Simulation summary

Compound & Case & Functional & Remark & Transition-state energy for polarization switching, relative to the initial polar state [meV per formula unit] \\
\hline
wurtzite-structure Zn$_{0.67}$Mg$_{0.33}$O with 12.5% cation-site occupancy by aluminum and 6.25% charge-compensating metal-site vacancies & stress-free, one quasi-random Zn23Mg16Al6O48 cell, lowest unconstrained path found for polarization reversal in 48 formula units & DFT (LDA) & not checked against measurements & 16.3 \\